Task: estimate the r2SCAN on r2SCAN+rVV10 geometries result for a free-standing (110) slab of tetragonal (P42/nmc) ZrO<sub>2</sub> with 2 cation layers (indexed on a 3.6 × 3.6 × 5.2 Å cell, with 2 × (O replaced by 2 F) on each face per 26 Å² cell) (remark: not checked against measurements; the film left that phase as it relaxed, and what it became depends on the search).
Answer: area-normalized excess energy ΔE/2A (average of both faces, relative to the crystal and free HF and H<sub>2</sub>O at 0 K) -1.595 J/m2, ΔE vs. bulk m-phase (P21/c) and free HF and H<sub>2</sub>O at 0 K -1236.8 meV per cation and absolute vacuum-level difference between the two surfaces 0.00 eV

Q: What does LDA on r2SCAN+rVV10 geometries give for a free-standing (001) slab of polar orthorhombic (Pca21) Hf<sub>0.5</sub>Zr<sub>0.5</sub>O<sub>2</sub> with 6 cation layers (polar axis c, Hf and Zr in alternate planes, with 2 × (O added as a peroxide) on each face per 26 Å² cell, faces named by its polarization as cut) (remark: not checked against measurements; the film left that phase as it relaxed, and what it became depends on the search)?
A: The slab energy in excess of the bulk crystal and free O<sub>2</sub> at 0 K, divided by the total area of both surfaces is 1.699 J/m2, the relative energy ΔE taking the bulk m-phase (P21/c) and isolated O<sub>2</sub> at 0 K as zero is 511.2 meV per cation and the vacuum level offset ΔE<sub>vac</sub> (positive polar face minus negative polar face) is -0.99 eV.

Task: estimate the one-shot HSE06 on r2SCAN+rVV10 orbitals and geometries result for a free-standing (101) slab of polar orthorhombic (Pca21) HfO<sub>2</sub> with 5 cation layers (polar axis c, bare) (remark: not checked against measurements; includes the effect of the field from its faces' net charge; it may have no barrier to the lower form; only metastable).
Answer: surface excess energy per unit area relative to the parent crystal, averaged over both sides 1.971 J/m2 and E − E(bulk monoclinic P21/c) 967.2 meV per cation